gaseous Sc(SiMe3)Cl2⁺, doublet, rearranged, cation of: dichloro(trimethylsilyl)scandium / ωB97X-D3(BJ) / Hirshfeld charge on the Sc atom 0.65 e / Hirshfeld charge on each Cl atom -0.17 e / Hirshfeld spin population on the Sc atom 0.36 / Hirshfeld spin population on each Cl atom 0.01
isolated neutral F–Zr atom pair, lowest-energy electronic solution found, vs. two non-interacting atoms / scalar-relativistic PBE0 (remark: not checked against measurements) / interaction energy (0.45 Å apart) 995.9 eV / interaction energy (0.5 Å apart) 743.5 eV / interaction energy (0.6 Å apart) 423.6 eV / interaction energy (0.7 Å apart) 238.9 eV / interaction energy (0.8 Å apart) 135.1 eV / interaction energy (0.9 Å apart) 77.74 eV